BiNa$_2$Rb [Pmmn]
functional: HSE06
remark: doubtful: it includes the strain energy of another functional's geometry
enthalpy of formation: -0.44 eV/atom